r2SCAN+U gives CaFeSiO5 [C2/c] an EFG tensor eigenvalue Vzz for Si of 1.68 ×10²¹ V/m² and an EFG asymmetry (Si) of 0.11.
r2SCAN gives K2Ag2SiS4 [Fddd] an EFG tensor eigenvalue Vzz for K of -1.75 ×10²¹ V/m², an EFG asymmetry (K) of 0.72, a magnitude of the K quadrupole coupling constant of 2.56 MHz, a highest NQR transition frequency for K of 1.38 MHz, an EFG tensor eigenvalue Vzz for Ag of -20.5 ×10²¹ V/m² and an EFG asymmetry (Ag) of 0.34.
r2SCAN gives Mg5Ga4Sn intermetallic [P4/mmm, #123] an EFG tensor eigenvalue Vzz for Sn of -7.46 ×10²¹ V/m² and an EFG asymmetry (Sn) of 0.00.
r2SCAN+U gives B4F3FeKO6 [P21/c, #14] an EFG tensor eigenvalue Vzz for K of 1.29 ×10²¹ V/m², an EFG asymmetry (K) of 0.82, a magnitude of the K quadrupole coupling constant of 1.88 MHz, a highest NQR transition frequency for K of 1.04 MHz, an EFG tensor eigenvalue Vzz for Fe of 19.4 ×10²¹ V/m² and an EFG asymmetry (Fe) of 0.19.
r2SCAN predicts that PtCuGa4 intermetallic [P4/mmm, #123] has an EFG tensor eigenvalue Vzz for Cu of 0.23 ×10²¹ V/m², an EFG asymmetry (Cu) of 0.00, a magnitude of the Cu quadrupole coupling constant of 1.22 MHz, a highest NQR transition frequency for Cu of 0.610 MHz, an EFG tensor eigenvalue Vzz for Ga of 1.69 ×10²¹ V/m² and an EFG asymmetry (Ga) of 0.32.
r2SCAN gives Mg2PtAg intermetallic [P4/mmm, #123] an EFG tensor eigenvalue Vzz for Mg of 0.04 ×10²¹ V/m², an EFG tensor eigenvalue Vzz for Ag of 2.09 ×10²¹ V/m² and an EFG asymmetry (Ag) of 0.00.
r2SCAN gives calcium squarate [I41/amd, #141] an EFG tensor eigenvalue Vzz for Ca of 3.51 ×10²¹ V/m², an EFG asymmetry (Ca) of 0.00, a magnitude of the Ca quadrupole coupling constant of 3.47 MHz, a highest NQR transition frequency for Ca of 0.743 MHz, an EFG tensor eigenvalue Vzz for O of -11.5 ×10²¹ V/m² and an EFG asymmetry (O) of 0.71.
r2SCAN+U gives Ba2FeInO6 (barium iron indium oxide) [Fm-3m, #225] an EFG tensor eigenvalue Vzz for Ba of 0.00 ×10²¹ V/m², an EFG tensor eigenvalue Vzz for Fe of 0.00 ×10²¹ V/m², an EFG tensor eigenvalue Vzz for In of 0.00 ×10²¹ V/m², an EFG tensor eigenvalue Vzz for O of 13.6 ×10²¹ V/m², an EFG asymmetry (O) of 0.00 and a magnitude of the O quadrupole coupling constant of 8.42 MHz.
r2SCAN gives C14 VBe2 [P63/mmc] an EFG tensor eigenvalue Vzz for V of -1.94 ×10²¹ V/m², an EFG asymmetry (V) of 0.00, a magnitude of the V quadrupole coupling constant of 2.44 MHz and a highest NQR transition frequency for V of 0.524 MHz.
r2SCAN gives Ta3Si2 (tantalum silicide) [P4/mbm, #127] an EFG tensor eigenvalue Vzz for Si of 1.70 ×10²¹ V/m² and an EFG asymmetry (Si) of 0.68.
r2SCAN predicts that Th4PdPt3 intermetallic [Pmm2, #25] has an EFG tensor eigenvalue Vzz for Pd of 8.83 ×10²¹ V/m², an EFG asymmetry (Pd) of 0.80, a magnitude of the Pd quadrupole coupling constant of 141 MHz and a highest NQR transition frequency for Pd of 38.5 MHz.
r2SCAN predicts that KTi5S8 (potassium titanium sulfide) [C2/m, #12] has an EFG tensor eigenvalue Vzz for K of 2.14 ×10²¹ V/m², an EFG asymmetry (K) of 0.49, a magnitude of the K quadrupole coupling constant of 3.13 MHz and a highest NQR transition frequency for K of 1.62 MHz.
r2SCAN+U predicts that LuNi7O12 (lutetium nickel oxide) [Im-3, #204] has an EFG tensor eigenvalue Vzz for Lu of 0.00 ×10²¹ V/m², an EFG tensor eigenvalue Vzz for O of -11.5 ×10²¹ V/m², an EFG asymmetry (O) of 0.31, a magnitude of the O quadrupole coupling constant of 7.11 MHz and a highest NQR transition frequency for O of 2.09 MHz.
r2SCAN+rVV10 gives AsNb2Rb3Se11 [Cc, #9] an EFG tensor eigenvalue Vzz for As of -17.2 ×10²¹ V/m², an EFG asymmetry (As) of 0.57, a magnitude of the As quadrupole coupling constant of 129 MHz and a highest NQR transition frequency for As of 68.1 MHz.
r2SCAN gives FePd6Au3 intermetallic [P21/m, #11] an EFG tensor eigenvalue Vzz for Fe of -0.94 ×10²¹ V/m² and an EFG asymmetry (Fe) of 0.61.
r2SCAN+U predicts that NaCd2MoF8 (sodium cadmium molybdenum fluoride) [Cmmm, #65] has an EFG tensor eigenvalue Vzz for Na of -1.61 ×10²¹ V/m², an EFG asymmetry (Na) of 0.69, a magnitude of the Na quadrupole coupling constant of 4.04 MHz, a highest NQR transition frequency for Na of 2.17 MHz, an EFG tensor eigenvalue Vzz for Cd of -4.00 ×10²¹ V/m² and an EFG asymmetry (Cd) of 0.99.